Within PET-OMat-S (machine-learned potential), MnNiSn4 (space group P4/mmm) (remark: not the ground state) is found to have a volume of 21 Å³ per atom.
AlB2-type NbB2 was studied in MS-PBEl, where its volume equals 9 Å³ per atom.